Calculated properties

Q: What does PBEsol give for Ru-doped Σ5 (310)[001] symmetric tilt grain boundary in fcc Cu (substitutional at Cu site, 1.24 solute atoms/nm²) (remark: the functionals differ on the solute's moment)?
A: The ruthenium solute magnetic moment is 0.00 Bohr magnetons.